Hf4Si2CO [P-3m1] / HSE06 / wavenumber of the lowest-lying optical phonon at the Brillouin zone centre (negative if imaginary): 61.95 cm⁻¹
NaAgGa2Se4 [I-42m] / MACE-MPA-0 (machine-learned potential) / wavenumber of the lowest-lying optical phonon at the Brillouin zone centre (negative if imaginary): 43.16 cm⁻¹
Ca3Sc2Cr2As2O5 [I4/mmm] / SevenNet-l3i5 (machine-learned potential) / wavenumber of the lowest-lying optical phonon at the Brillouin zone centre (negative if imaginary): -128.4 cm⁻¹
Mg4NiPdGe2 [P-6m2] / PET-OMat-S (machine-learned potential) / wavenumber of the lowest-lying optical phonon at the Brillouin zone centre (negative if imaginary): 79.85 cm⁻¹
RuFe3Zn4 [P4/mmm] / PET-OMat-S (machine-learned potential) / wavenumber of the lowest-lying optical phonon at the Brillouin zone centre (negative if imaginary): 87.35 cm⁻¹
ScIn2YN4 [Pmm2] / PBEsol / wavenumber of the lowest-lying optical phonon at the Brillouin zone centre (negative if imaginary): 87.05 cm⁻¹ / orientationally averaged electronic relative permittivity ε_r,∞: 7.073 / long-wavelength refractive index n_∞ averaged over polarisation directions: 2.660
TiZrNiSi3 [Amm2] / MACE-MPA-0 (machine-learned potential) / wavenumber of the lowest-lying optical phonon at the Brillouin zone centre (negative if imaginary): 87.54 cm⁻¹
Pd2AgSn [P4/mmm] / PBEsol / wavenumber of the lowest-lying optical phonon at the Brillouin zone centre (negative if imaginary): 97.14 cm⁻¹